Computed values

We ran GGA-PBEsol on GeSi3O8 (space group Pmmm) (shear strain of +0.75% between the [001] and [100] directions) (remark: without LO-TO splitting) and found that its highest optical phonon frequency at Γ is 913 cm⁻¹. When HfLu4O4Se4 (space group C2/m) is calculated with MACE-MPA-0 (machine-learned potential) (remark: without LO-TO splitting), the highest optical phonon frequency at Γ is 592 cm⁻¹.